Calculated properties

Calculations on La3ZnSi2 (Cmcm, no. 63) (element: Zn) with r2SCAN+rVV10, harmonic yield an RMS displacement of Zn along one axis at 298 K (r2SCAN) of 0.102 Å. With r2SCAN, harmonic, we obtain for Nd4ZnSe3 (I4/mmm, no. 139) (element: Zn) an RMS displacement of Zn along one axis at 298 K (r2SCAN) of 0.094 Å.